First-principles data

CoNi₂Si₆ (P3̄m1) was studied in PET-OMat-S (machine-learned potential), where its formation energy from the elements equals -0.41 eV per atom.

The (010) surface of TiWAl6 (C2/m) (7.6 Å film) was studied in DFT-PBE, where its vacuum work function equals 4.38 eV.

Within PET-OMat-S (machine-learned potential), the (110) face of Ca₃BN₃ (P4/mmm) (5.1 Å film) is found to have a surface energy of 0.57 J/m^2.

Within optB88-vdW, the V_Si× defect (site 4 of 5) in SnGeCSi₅ (P1) (32-atom cell) is found to have a density of states N(E) averaged over approximately E_F ± 0.4 eV of 0.178 states/eV per atom.

Within DFT-PBE, the Siᵢ× defect in beta-tin silicon (32-atom cell, from the pure elements) (remark: doubtful: it includes the strain energy of another functional's geometry) is found to have a formation energy of 2.05 eV.

The Cl_P defect in TiWCP (R3m) (1 in 7) was studied in DFT-PBEsol, where its a-axis length equals 3.140 Å, its cell length c equals 17.67 Å, its average distance from the dopant site to its 6 nearest neighbors equals 2.665 Å and its relative change in volume per atom equals 1.022 %.

Within WC, the Te_Sb× defect in a sheet of antimony telluride (35-atom cell, Te-rich) (remark: doubtful: it includes the strain energy of another functional's geometry) is found to have a formation energy of 0.85 eV.

Within DFT-PBEsol, ordered Ba₀.₅Sr₀.₅TiO₃ (R3m) is found to have a density of 5.604 g/cc, an avg. NN distance r_NN of 2.062 Å, an a-axis length of 5.585 Å, a cell length c of 13.71 Å, a mean Ba–neighbor distance (12 nearest neighbors) of 2.795 Å and a mean Sr–neighbor distance (12 nearest neighbors) of 2.796 Å.

Within HSE03, the V_Te× defect (site 2 of 5) in Te₅Se₇ (P1) (36-atom cell) is found to have a theoretical largest spacing between adjacent energy levels near the Fermi level of 0.610 eV and a theoretical gap between the highest occupied and lowest unoccupied levels of 0.610 eV.

HfSnO4 (Cmmm) (under -0.8% of biaxial strain in the (010) plane ({110} on the underlying tetragonal axes)) was studied in HSE06@PBE, where its theoretical largest spacing between adjacent energy levels near the Fermi level equals 4.335 eV and its theoretical gap between the highest occupied and lowest unoccupied levels equals 4.335 eV.

YInSc₈Ga₂N₁₂ (C2/m) was studied in DFT-r2SCAN, where its mean Y–neighbor distance (6 nearest neighbors) equals 2.304 Å and its mean In–neighbor distance (6 nearest neighbors) equals 2.268 Å.

The (010) face of ordered Sn₀.₅Ge₀.₅O₂ (Cmmm) (9.8 Å film) was studied in HSE06@PBE, where its theoretical VBM–CBM gap equals 2.44 eV.

The (100) face of PbSnSe₂ (P4/nmm) (8.7 Å film) was studied in DFT-r2SCAN, where its VBM depth below vacuum equals 4.61 eV.

Within DFT-PBE, NbWC₂ (P4/mmm) is found to have a cell volume per atom of 10.8 A^3/atom.

Within DFT-HSE06, the P_Te defect in ordered MoSSe₀.₅Te₀.₅ (P3m1) (1 in 4) is found to have a theoretical largest spacing between adjacent energy levels near the Fermi level of 0.652 eV and a theoretical gap between the highest occupied and lowest unoccupied levels of 0.000 eV.

The (11-20) surface of InGaN2 (P3m1) (5.0 Å film) was studied in DFT-PBEsol, where its VBM depth below vacuum equals 5.33 eV.